With HSE06, we obtain for the carbon–nitrogen complex (C_Si–Nᵢ) in Si-I (charge 0, spin 1/2, about C1 symmetry, nucleus: Si with 4 Si at 2.36 to 2.44 Å, 5.74 Å from the atom with the most spin) a N↑ − N↓ in the atom's Voronoi cell of 0.045 electrons, a Ns↑ − Ns↓ in the atom's PAW sphere of 0.007 electrons and a site-projected net spin of p character (PAW sphere) of 0.016 electrons.

With r²SCAN on HSE06 geometries, we obtain for silicon-site iron in 4H-SiC [P6₃mc] (4H polytype, charge -2, spin 2, on the hexagonal site of Si, about Cs symmetry, nucleus: Si with 4 C at 1.81 to 1.91 Å, 3.08 Å from the atom with the most spin) (remark: sensitive to the k-mesh) a N↑ − N↓ in the atom's Voronoi cell of 0.014 electrons.

Calculations on the titanium–vacancy complex (Ti_Hf–V_O) in m-HfO₂ (charge 0, spin 1, on the O site with 3 Hf at a mean 2.08 Å, about C1 symmetry, nucleus: Ti with 6 O at 2.04 to 2.26 Å, part of the defect and with the most spin) with DD-PBE0 on HSE06 geometries yield a N↑ − N↓ in the atom's Voronoi cell of 1.276 electrons.